Computed values

Compound & Space group & Method & Effective mass of electrons [m0] \\
\hline
IrBiS & P213 & DFT-HSE06 & 1.05 \\